Simulation summary

Mo<sub>2</sub>CrVN<sub>4</sub> [P-3m1], 1 + 1 superlattice; LDA (remark: doubtful: it includes the strain energy of another functional's geometry); ΔE<sub>f</sub> -1.01 eV atom⁻¹
WMoTa<sub>2</sub>N<sub>4</sub> [P-6m2], 1 + 1 superlattice; rSCAN (remark: doubtful: it includes the strain energy of another functional's geometry); ΔE<sub>f</sub> -0.82 eV atom⁻¹
GaAlSc<sub>4</sub>N<sub>6</sub> [P4/nmm], 2 + 2 superlattice; PBE (remark: doubtful: it includes the strain energy of another functional's geometry); ΔE<sub>f</sub> -1.42 eV atom⁻¹
CaPbCl4 [R-3m], 1 + 1 superlattice; revPBE; ΔE<sub>f</sub> -1.70 eV atom⁻¹
trigonal Nb1 S1 Se1 Te2 W1 [#156], superlattice, 2/2 stacking; LDA; ΔE<sub>f</sub> -0.55 eV atom⁻¹
NbSSe [Cm]; r2SCAN (remark: doubtful: it includes the strain energy of another functional's geometry); ΔE<sub>f</sub> -1.08 eV atom⁻¹
LiRbS [P4/nmm]; r2SCAN; ΔE<sub>f</sub> -1.41 eV atom⁻¹
LiNaAs<sub>2</sub>Se<sub>4</sub> [Cm], 1 + 1 superlattice; PET-OMAD-S (machine-learned potential); ΔE<sub>f</sub> -0.51 eV atom⁻¹
NiAs-type molybdenum mononitride; PBE; ΔE<sub>f</sub> -0.39 eV atom⁻¹; vs observed: MoN (phase not stated): formation enthalpy = -17 kcal/mol
TiCrN2 [P4/mmm], 3 + 3 superlattice; MACE-MPA-0 (machine-learned potential) (remark: not the ground state); ΔE<sub>f</sub> -1.09 eV atom⁻¹
SnCaF<sub>2</sub>I<sub>2</sub> [P4mm]; rev-vdW-DF2; ΔE<sub>f</sub> -2.31 eV atom⁻¹
NiPtSi<sub>2</sub> [Pmc2<sub>1</sub>]; rSCAN (remark: doubtful: it includes the strain energy of another functional's geometry); ΔE<sub>f</sub> -0.56 eV atom⁻¹
Ni<sub>2</sub>Co<sub>2</sub>Si<sub>3</sub>Ge [P1], 2 + 2 superlattice; PBEsol (remark: doubtful: it includes the strain energy of another functional's geometry); ΔE<sub>f</sub> -0.54 eV atom⁻¹
Pb<sub>2</sub>Al<sub>4</sub>CaBaSi<sub>2</sub> [P3m1], 1 + 1 superlattice; r2SCAN (remark: doubtful: it includes the strain energy of another functional's geometry); ΔE<sub>f</sub> -0.24 eV atom⁻¹
lanthanum digermanide [P6/mmm]; r2SCAN (remark: doubtful: it includes the strain energy of another functional's geometry); ΔE<sub>f</sub> -0.68 eV atom⁻¹
MgCaAsI [Pmm2]; PET-OMat-S (machine-learned potential); ΔE<sub>f</sub> -0.92 eV atom⁻¹
HfTiGe2 [Amm2]; r2SCAN+rVV10 (remark: doubtful); ΔE<sub>f</sub> -0.51 eV atom⁻¹
Cd<sub>2</sub>SSe [P6<sub>3</sub>mc]; PET-OMat-S (machine-learned potential); ΔE<sub>f</sub> -0.63 eV atom⁻¹
Sn<sub>5</sub>PbLaCa [Pmm2], 1 + 1 superlattice; PBE (remark: doubtful: it includes the strain energy of another functional's geometry); ΔE<sub>f</sub> -0.45 eV atom⁻¹
SnZrSrBaO<sub>6</sub> [P4mm], 1 + 1 superlattice; MACE-MPA-0+D3(BJ) (machine-learned potential); ΔE<sub>f</sub> -2.96 eV atom⁻¹
antiperovskite Mn3GaC [Pm-3m]; PBEsol; ΔE<sub>f</sub> -0.19 eV atom⁻¹
VNbTa<sub>4</sub>N<sub>6</sub> [P-6], 2 + 2 superlattice; PBEsol; ΔE<sub>f</sub> -1.34 eV atom⁻¹
Mg<sub>4</sub>S<sub>2</sub>SeTe [Pm]; SCAN (remark: doubtful: it includes the strain energy of another functional's geometry); ΔE<sub>f</sub> -1.43 eV atom⁻¹
Y3SiGeF [P-4m2], 2 + 2 superlattice; PET-MAD-S 1.6 (machine-learned potential); ΔE<sub>f</sub> -1.32 eV atom⁻¹
InCuNi [P3m1]; PBEsol; ΔE<sub>f</sub> 0.23 eV atom⁻¹
SbNbC<sub>2</sub> [P6<sub>3</sub>mc]; PBE+D3(BJ); ΔE<sub>f</sub> 0.73 eV atom⁻¹
BiNbLi<sub>2</sub>O<sub>6</sub> [R32], 2 + 2 superlattice; PW91 (remark: doubtful: it includes the strain energy of another functional's geometry); ΔE<sub>f</sub> -1.90 eV atom⁻¹
BiSbSe3, sheet; PET-OMat-S+D3(BJ) (machine-learned potential); ΔE<sub>f</sub> -0.27 eV atom⁻¹
Sn<sub>2</sub>Ge<sub>2</sub>SSe<sub>2</sub>Te [Pm], 2 + 2 superlattice; rev-vdW-DF2; ΔE<sub>f</sub> -0.31 eV atom⁻¹
Na4SiGeO6 [Cm], 2 + 2 superlattice; r2SCAN (remark: doubtful: it includes the strain energy of another functional's geometry); ΔE<sub>f</sub> -2.28 eV atom⁻¹
VMoS<sub>2</sub>TeSe [P3m1], 1 + 1 superlattice; LDA (remark: doubtful: it includes the strain energy of another functional's geometry); ΔE<sub>f</sub> -0.76 eV atom⁻¹
rhodium silicide [Pnma]; SCAN (remark: doubtful: it includes the strain energy of another functional's geometry); ΔE<sub>f</sub> -0.90 eV atom⁻¹; vs observed: RhSi (P213): formation enthalpy = -122.17 kJ/mol